We ran dielectric-dependent range-separated hybrid r2SCAN on H_ad on free-standing puckered single-layer GeSe (remark: such values missed their lab check) and found that its E(-1/+1) - E<sub>VBM</sub> is 1.34 eV, its E<sub>CBM</sub> - E(-1/+1) is 1.31 eV and its (+1/-1) charge transition level relative to the vacuum level is -4.17 eV.
We ran DFT (r2SCAN) on interstitial H in amorphous In-Ga-Zn oxide (In:Ga:Zn = 1:3:6) (154-atom sample no. 4, Fermi level at the conduction band minimum, against ½H2) (remark: a learned potential made the glass; not checked against measurements; the trap may ionise in a larger cell; includes a lasting rearrangement of the glass) and found that its most-stable-site formation energy (charge -1, OH plus two adjacent trapped electrons) is -0.61 eV.
We ran r2SCAN-D4//ωB97X-D3(BJ) on the gas-phase dissociative ionization e⁻ + FeCp(NH2) → FeCp + NH2⁺ + 2 e⁻ (remark: not checked against measurements; a ground state's spin is unsure) and found that its reaction threshold energy from thermochemistry at 0 K is 14.61 eV.
We ran optB88-vdW//r2SCAN+rVV10 on bis(ethylcyclopentadienyl)ruthenium adsorbed on a full inhibitor layer of trichloro(propyl)silane (bound by Si(nPr)Cl3 → SiC3H7Cl* + 2 Cl*; 1.3 per nm²), less one molecule per cell, on bare Ru(0001) slab (1.57 nm² cell) (remark: not checked against measurements) and found that its ΔE<sub>ads</sub> for the molecularly adsorbed state (negative = stable) is -2.39 eV.
When subsurface interstitial H under the Ru/Si-terminated CsCl-type RuSi(110) surface (1.4 H atoms/nm², most stable site 2.15 to 4.3 Å deep) is calculated with BEEF-vdW on rescaled rev-vdW-DF2 geometries (remark: the same calculation in rev-vdW-DF2 missed its lab check on pure metals), the hydrogen absorption energy E<sub>abs</sub> referenced to gas-phase 1/2 H<sub>2</sub> (negative values are exothermic) is 1.62 eV and the ΔE vs. H(ads) is 1.67 eV.
We ran r2SCAN + SOC on LaRh<sub>2</sub>B<sub>2</sub>C in I4/mmm (r2SCAN structure) and found that its average Fermi velocity is 5.72 ×10⁵ m/s.
When the gas-phase reaction Zn(vinyl)Cl → ZnHCl + C2H2 is calculated with CCSD(T)//PBE0-D3(BJ) (remark: not checked against measurements), the enthalpy of activation at 298 K (one step) is 256.6 kJ mol⁻¹.
When a surface Ga atom (bonded to 3 N, and to O of the adsorbate; level with the adsorbate-free surface's top heavy atom) beside intact adsorbed EtOH on bare GaN(10-10) (coverage 1.01 per nm²) is calculated with r2SCAN on r2SCAN+rVV10 geometries (remark: at best metastable, as a reacted form is lower), the Bader atomic charge q(Ga) in the electronic ground state is 1.65 e and the Bader charge on Ga in the core-hole state, including the charge of the hole is 1.98 e.
We ran rev-vdW-DF2//r2SCAN+rVV10 on the reaction O(surface) + Cl2(g) → 2 Cl(surface) + 1/2 O2(g) on initially bare amorphous HfO<sub>2</sub> surface after substitution of 2 Cl for each of 2.5 O atoms per nm² (1.20 nm² cell) (remark: not checked against measurements; a rebuilt layer, which a real surface needn't reach; one patch of a glass that a learned potential made) and found that its average reaction energy from zero to this coverage is -1.11 eV.
When Sb substituting for N in beta-Si<sub>3</sub>N<sub>4</sub> (charge 0, on the N site with 3 Si at 1.73 to 1.74 Å, atom: N with 3 Si at 1.76 Å, 4.8 Å from the defect) is calculated with DFT (r2SCAN) (remark: leaves out electrons in basins with no nucleus), the ground-state q<sub>Bader</sub>(N) is -2.31 e and the change in N Bader charge relative to the perfect crystal is 0.00 e.
We ran HSE06 on r2SCAN+rVV10 geometries on non-polar orthorhombic (Pbcn) HfO2 with Si on 6.25% of the cation sites, with the dopants filling adjacent cation planes in turn, normal to the polar phase's c axis (stress-free, Hf30Si2O64 cell) (remark: not checked against measurements) and found that its top of the occupied states relative to that of the polar Pca2_1 phase, anion-aligned is -0.10 eV and its conduction-band offset relative to the polar Pca21 phase (anion-aligned) is -0.11 eV.
When Ni(PF<sub>3</sub>)<sub>4</sub> adsorbed on hydroxylated α-cristobalite SiO<sub>2</sub>(101) with 4.9 single Si–OH groups per nm² (coverage 0.61 per nm², intact) is calculated with r2SCAN+rVV10, the Bader net charge on the adsorbed molecule or its fragments is -0.03 e and the vacuum level shift upon adsorption is 0.01 eV.
When La2PBr2 in P-3m1 (r2SCAN structure) is calculated with r2SCAN + SOC (remark: without dispersion, so weakly bound layers or chains may lie too far apart), the Sharvin conductance per unit area through the (0001) plane is 0.0263 ×10¹⁵ S/m², the Sharvin conductance per unit area through the (10-10) plane is 0.275 ×10¹⁵ S/m², the Sharvin conductance per unit area through the (11-20) plane is 0.277 ×10¹⁵ S/m² and the Sharvin conductance per unit area through the (10-11) plane is 0.259 ×10¹⁵ S/m².
When a single Au adatom on suspended single-layer 1H-MoS<sub>2</sub> containing one S vacancy in its upper face, at 6% biaxial tension is calculated with RPBE on r2SCAN+rVV10 geometries (remark: the same calculation in r2SCAN+rVV10 missed its lab check), the E<sub>ads</sub> at the most favorable site, referenced to the isolated atom, positive for binding is 2.91 eV and the energy at the global minimum site vs. adatom on the pristine sheet is -2.61 eV.
When the reaction O-H* + ZrCp(NMe2)3 → O-Zr(C5H5)(NMe2)2* + HNMe2 (first ligand exchange) on hydroxylated ZrO<sub>2</sub> (monoclinic) (001), 7.5 bridging OH/nm^2 (1.07 nm² cell) is calculated with ωB97M-V//r2SCAN+rVV10 (remark: not checked against measurements; includes a rearrangement after desorption), the E<sub>des</sub> of the gaseous product is -0.21 eV.
When the gas-phase reaction Zn(OMe)2 → ZnH(OMe) + HCHO is calculated with PBE0-D3(BJ) (remark: not checked against measurements), the enthalpy of activation at 298 K (one step) is 152.4 kJ mol⁻¹ and the single-step entropy of activation, ΔS‡, at 298 K and 1 bar is -10 J/(mol K).
We ran r2SCAN+rVV10//rev-vdW-DF2 on an adlayer of atomic C on Mo/Si-terminated tetragonal MoSi2(110) (1.25 nm² cell) (remark: not checked against measurements; the surface itself rearranges; at best metastable in rev-vdW-DF2; may be far too high, as forms that rebuild the surface were set aside) and found that its average formation energy per adsorbate at a coverage of 9.6 nm⁻², relative to gas-phase CH<sub>4</sub> and H<sub>2</sub> is 2.67 eV.
We ran DFT (r2SCAN) on Co at an interstitial site in WN in Pm-3m (remark: not checked against measurements) and found that its impurity formation energy of Co with μ_Co = E<sub>bulk</sub>(Co) is 0.78 eV.
When an O atom (bonded to 1 In, 1 Ga and 1 Zn; 2.95 Å from the defect) at interstitial H (charge -1; as H on metal; nearest metals Zn at 1.6 Å, Zn at 1.8 Å, Ga at 2.8 Å, Ga at 3.0 Å and In at 3.1 Å) in a-InGaZnO<sub>4</sub> model prepared by cooling at 3 K/ps is calculated with HSE06 on r2SCAN geometries (remark: such values missed their lab check; a learned potential made the glass; usually not the lowest form at this charge), the ¹⁷O quadrupolar coupling constant C_Q is 3.37 MHz.
We ran transition-state theory on r2SCAN-D4//PBE0-D3(BJ) on the gas-phase reaction Al(NEt2)3 → AlH(NEt2)2 + EtN=CHMe (remark: not checked against measurements; the saddle lies below the separated products) and found that its log10(k∞/s⁻¹) at 200 °C is -2.5, its log10(k∞/s⁻¹) at 300 °C is 0.2 and its log10(k∞/s⁻¹) at 400 °C is 2.2.
We ran RPBE//rev-vdW-DF2 on surface decomposition of CH<sub>2</sub>CH* to CH<sub>2</sub>C* + H* on the Al termination of Al<sub>3</sub>Ti(110) and found that its intrinsic activation energy of the surface step, from the adsorbed reactant is 0.44 eV.
When the gas-phase reaction MgCp(NHMe) → MgCp + NHMe is calculated with PBE0-D3(BJ), the d(Mg-N) to the leaving ligand in the reactant is 1.892 Å, the total Wiberg-Mayer bond order to the leaving ligand is 0.45, the relaxed force constant of the bond that breaks is 265 N/m, the Bader charge of the leaving ligand in the reactant is -0.84 e and the electronic dissociation energy with fragments kept at their geometries in the reactant is 301 kJ mol⁻¹.
When an S atom (in SH; bonded to H, and to Mg of the surface; accepting an H bond from O) of reacted H2S (split into SH (on Mg) and H (on O)) on bare MgO(100) (coverage 0.71 per nm²) is calculated with r2SCAN on r2SCAN+rVV10 geometries (remark: other products may be lower), the Bader atomic charge q(S) in the electronic ground state is -0.64 e, the Bader charge on S in the core-hole state, including the charge of the hole is -0.33 e and the Bader electrons gained by the adsorbate upon core-hole creation (overestimates the charge transfer) is 0.21.
When the formation of the [ZrF(OH)<sub>4</sub>(H<sub>2</sub>O)]⁻ anion by H⁺ release from aqueous [ZrF(OH)<sub>3</sub>(H<sub>2</sub>O)<sub>2</sub>] is calculated with r2SCAN-D4/SMD//B3LYP-D4 with no outer waters and a literature proton hydration energy (remark: the same calculation in ωB97M-V/SMD missed its lab check; the method's mean absolute error on like measurements is 4.0 log units), the acid dissociation exponent at 25 °C is 9.3.